First-principles data

Q: What does DFT (r2SCAN) give for AuBaO2 [C2/m, no. 12]?
A: The bulk modulus is 81 GPa.